[r²SCAN+U+rVV10] Tl2InCrBr6 [P21/c]: formation energy relative to the convex hull = 49 meV/atom, crystal density = 5.65 g/cm³, formation energy with SOC = -0.872 eV atom⁻¹